Simulation summary

Task: estimate the optB88-vdW//rev-vdW-DF2 result for the reaction H2* + Cl* → HCl* + H* on Ir(111) precovered with 7.8 Cl per nm² (1.03 nm² cell) (remark: the same calculation in rev-vdW-DF2 missed its lab check on clean surfaces' barriers; the layer rearranges into a higher form than its reference, and a lower one may exist; the search may have missed a lower arrangement of the layer; it binds differently on the clean surface; the clean surface's value is doubtful).
Answer: change in apparent activation energy relative to the clean surface, both measured from the gas phase 0.86 eV

Q: What does RPBE//rev-vdW-DF2 give for the HCOOH* → CHOH* + O* step on the (10-15) facet of Ru precovered with 1.2 DMBD per nm² (1.69 nm² cell, dmbd: 2,3-dimethylbutadiene) (remark: the clean surface was searched harder than the layer; the clean surface's cell may differ in width)?
A: The change in apparent activation energy relative to the clean surface, both measured from the gas phase is -0.08 eV.

Q: What does optB88-vdW//rev-vdW-DF2 give for the ALD surface step RhCl3* + Si* → RhCl2* + SiCl* on Rh(111) with 9.9 nm⁻² of preadsorbed Si (supercell area of 1.01 nm²) (remark: the same calculation in rev-vdW-DF2 missed its lab check on clean surfaces' barriers; the clean surface's value is doubtful)?
A: The change in apparent activation energy relative to the clean surface, both measured from the gas phase is -0.27 eV.

Q: What does rev-vdW-DF2 give for the surface reaction (CH3)2NNH2(ads) → N(CH3)2(ads) + NH2(ads) on (CH3)3CN-covered Mo(110) (2.9 (CH3)3CN per nm²) (supercell area of 1.75 nm²) (remark: this method missed its lab check on clean surfaces' barriers; the clean surface's cell may differ in width)?
A: The change in apparent activation energy relative to the clean surface, both measured from the gas phase is 1.28 eV.